{"formula": "Rb₄OI₂", "sg": "I4/mmm, #139", "xc": "r²SCAN+rVV10", "hull distance [meV atom⁻¹]": 0.0, "atomization energy per atom [eV per atom]": 2.79, "mass density [g/cm^3]": 3.73, "formation energy with SOC [eV per atom]": -1.489}